decomposition of surface-bound CHCCHCCH to surface-bound CHCCH and CHC on aluminum-terminated RuAl(100) by RPBE//rev-vdW-DF2 (remark: no saddle was found on the path) => energy barrier of the proposed pathway from the adsorbed reactant 1.77 eV
single silicon atom substituted into the ruthenium lattice 2.1 Å beneath the (0001) face by RPBE on rescaled rev-vdW-DF2 geometries (remark: the same calculation in rev-vdW-DF2 missed its lab check on pure metals) => E_f(Si_Ru) with respect to solid Si and Ru -0.66 eV, ΔE_seg (this site minus the equivalent site at 4.2 Å depth) -0.32 eV
amorphous InGaZnO4, O atom (bonded to 1 In, 1 Ga and 2 Zn; 3.34 Å from the defect) at an O vacancy holding one H (charge +1; as H on metal; the missing O was bonded to 1 In, 1 Ga and 1 Zn; nearest metals Ga at 1.7 Å, Zn at 2.1 Å, In at 2.3 Å, Zn at 2.8 Å and Zn at 3.0 Å) by r2SCAN (remark: not checked against measurements; a learned potential made the glass; without the cell's charged background, about 0.2 eV higher per unit of positive charge; with the core hole its sign may differ) => initial-state O 1s binding energy relative to the average for oxygen in the defect-free film 0.75 eV, initial-state O 1s core-level shift (CLS) from the same atom's binding energy in the pristine structure 0.39 eV
TiN(001)/a-HfO2/TiN(001) MIM structure with 5.2 added oxygen atoms per nm², O atom (bonded to 2 Ti at 1.94 to 2.00 Å and 2 Hf at 2.54 to 2.56 Å; 1.9 Å into the amorphous HfO2 from the electrode's outer plane) in a stack by PBEsol ΔSCF on r2SCAN geometries (remark: atoms' shifts narrowly missed their lab check; one small model of the interface; the stack has a lower, rebuilt form; the shift's zero is unsure by a few tenths of an eV) => O 1s core-level shift with respect to the mean binding energy in a-HfO2 3–5.5 Å from the metal -0.60 eV, initial-state contribution to the O 1s core-level shift relative to the mean line in the amorphous HfO2 at 3 to 5.5 Å from the metal 0.38 eV, O 1s final-state shift vs. the mean BE in a-HfO2 at 3–5.5 Å from the metal -0.98 eV
(101) face of alpha-cristobalite SiO2 carrying 4.9 hydroxyls per square nanometre as single silanols, surface O atom (bonded to Si, and to Sn of the adsorbate; 0.3 Å below the adsorbate-free surface's top heavy atom) beside the adsorbed product of the step Sn-O-H* + Hf(NMe2)4 → Sn-O-Hf(NMe2)3* + HNMe2 (earlier: SnCl4 binds at O-H and loses Cl as HCl, then H2O replaces the grafted group's Cl with OH, releasing HCl (three times)), coverage 0.61 per nm² by r2SCAN on r2SCAN+rVV10 geometries (remark: the product may have lower forms) => ground-state Bader charge of O -1.47 e, Bader charge on core-ionised O, counting the hole's positive charge -0.84 e
wurtzite AlN (P63mc), Zr on Al's site, charge +1, no free-carrier scattering, 1e20 defects/cm³, 300 K, relaxation-time approximation by r2SCAN + T-matrix and Boltzmann transport (remark: this method missed its lab check on dopants that give free carriers; the defect's scattering is probably a little low) => ν at 50% cumulative κL 5.0 THz, phonon MFP at 50% thermal conductivity accumulation 100 nm
clean Mo(110), band of the Hf-Cl stretch of Cl bonded to Hf (one mode per cell) at the reacting site after the step HfCl4 → HfCl3* + Cl*, 1.1 nm² cell by rev-vdW-DF2 (remark: the product may have lower forms) => average interatomic distance in the bonds that stretch 2.342 Å
rutile SnO2, diffusion of oxygen-site chlorine via oxygen vacancies, path: the lowest for long-range travel, charge +3 by r2SCAN (remark: a rival form or path lies close; not checked against measurements) => ΔP_min, lowest principal value of the transition-state elastic dipole tensor less the orientational average of the ground-state one (P > 0 for expansion) -17.8 eV, ΔP2 (ΔP1 ≤ ΔP2 ≤ ΔP3), principal values of the saddle-point elastic dipole minus the orientation-averaged ground-state dipole, positive = expansive 4.3 eV, highest principal value of the activation elastic dipole tensor (saddle point minus orientation-averaged ground state, positive for expansion) 17.1 eV
gas-phase reaction SbH2Cl → SbH + HCl by PBE0-D3(BJ)//ωB97M-V (remark: not checked against measurements; the products need a change of spin) => enthalpy of activation at 298 K (one step) 199.5 kJ mol⁻¹
the aqueous cleavage of the Si-O bond of Si(OSiH3)3-OH (a cluster model of SiO2) by F⁻, 3 further explicit waters, etchant at 1 mol/L, associative path by PBE0-D3(BJ)/SMD//B3LYP-D4 (remark: this method missed its lab check) => free energy of the pre-reaction complex with respect to the isolated reactants at 25 °C 19.6 kJ mol⁻¹, relative Gibbs energy of TS1 (Si-F formation, 25 °C, separated reactants taken as zero) 53.0 kJ mol⁻¹, Gibbs free energy change for forming the intermediate adduct from the separated reactants at 25 °C 35.4 kJ mol⁻¹, ΔG(TS2, Si–O cleavage + H transfer) vs. separated reactants at 25 °C 92.2 kJ mol⁻¹, Gibbs energy ΔG of the post-reactive complex relative to the reactants at infinite separation (25 °C) 31.0 kJ mol⁻¹
free-standing (100) slab of polar orthorhombic (Pca21) ZrO2 with 6 cation layers, polar axis c, 1×2 cell, bare, doped with 1 Si for Zr per 51 Å² cell, dopants in the second cation layer by r2SCAN+rVV10 (remark: this method missed its lab check; includes the doped film's leaving its phase; includes the doped film's leaving its phase with the dopants in the middle) => energy of segregation from the middle of the slab (negative if exothermic) 0.003 eV per Si
gas-phase DEA process e⁻ + Cd(OH) → Cd + OH⁻ by r2SCAN-D4//ωB97X-D3(BJ) (remark: not checked against measurements) => 0 K thermochemical threshold energy -0.11 eV
otherwise hydrogen-terminated Si(110) surface, reaction Si2H5* + H* → SiH2* + SiH4(g) (elimination from an adsorbed fragment; the group's SiH3 leaves with the other site's H, and its Si atom bonds to that site) at two bonded surface atoms (Si-Si2H5 and Si-H), 1.25 nm² cell by transition-state theory on HSE06-D3(BJ)//r2SCAN+rVV10 (remark: not checked against measurements; a lower path may exist) => log₁₀(k/s⁻¹) for barrier crossing at 400 °C -8.0, log₁₀(k/s⁻¹) for barrier crossing at 600 °C -3.2, log₁₀(k/s⁻¹) for barrier crossing at 800 °C -0.1, log₁₀(k/s⁻¹) for barrier crossing at 1000 °C 1.9
hydroxylated monoclinic HfO2(-111), with 2.3 terminal OH and 2.3 bridging OH per nm², Si atom (bonded to H and 3 C) of intact adsorbed SiHMe3, coverage 0.76 per nm² by r2SCAN ΔSCF on r2SCAN+rVV10 geometries (remark: its lab check passed, but had no case like this) => Si 2p3/2 core-electron binding energy (CEBE) from the adsorbate-free substrate's vacuum level on a scale anchored to one measured line 105.78 eV
bimolecular gas-phase exchange RuOF4 + Si2H6 → RuH(O)F3 + SiH3SiH2F by r2SCAN-D4//ωB97X-D3(BJ) (remark: not checked against measurements; a species has a lower, rearranged form) => reaction enthalpy ΔHr (298 K) -127.4 kJ mol⁻¹
gaseous WEtF5, name: ethylpentafluorotungsten by ωB97M-V//ωB97X-D3(BJ) (remark: not checked against measurements) => vertical ionization energy 11.14 eV, adiabatic ionisation potential (AIP) 9.70 eV, EA (vertical) 2.35 eV, adiabatic electron affinity 2.90 eV, anion vertical detachment energy 3.49 eV